DFT results

BaMg5Cu2 (space group Immm) by r²SCAN => number of electrons in occupied 5p states per Ba atom 6.0, band center ε_5p − E_F of occupied Ba states -13.75 eV, number of electrons in occupied 3d states per Cu atom 9.9, band center ε_3d − E_F of occupied Cu states -3.05 eV
Ba3(PSe4)(PO4) (space group P-1) by r²SCAN => number of electrons in occupied 4p states per Se atom 4.7, centre of gravity of the occupied Se 4p states with respect to the top of the valence band -1.85 eV
HoMn6Sn6 (space group P6/mmm) by r²SCAN => number of electrons in occupied 5d states per Ho atom 2.4, band center ε_5d − E_F of occupied Ho states -2.59 eV, number of electrons in occupied 3d states per Mn atom 5.7, band center ε_3d − E_F of occupied Mn states -2.78 eV, number of electrons in occupied 5s states per Sn atom 1.5, band center ε_5s − E_F of occupied Sn states -7.70 eV
Sc6Ge2SiTe3 (space group C2/m) by r²SCAN => number of electrons in occupied 3d states per Sc atom 1.8, band center ε_3d − E_F of occupied Sc states -2.08 eV, number of electrons in occupied 4s states per Ge atom 1.5, band center ε_4s − E_F of occupied Ge states -8.13 eV, number of electrons in occupied 4p states per Ge atom 3.4, band center ε_4p − E_F of occupied Ge states -1.65 eV